Computed values

HSE12s predicts that CuAgHgSiS4 (space group I-4, no. 82) has a volume of 21 Å³ per atom.
r²SCAN predicts that TiTa5Ge3 (space group R3, no. 146) (biaxially strained by +0.8% in the (0001) plane) has a volume of 18 Å³ per atom.
HSE06+D3 predicts that beta-KrF2 (under 2 GPa pressure) has a volume of 19 Å³ per atom.
r²SCAN gives La4CuO7 (space group C2/m, no. 12) a volume of 15 Å³ per atom.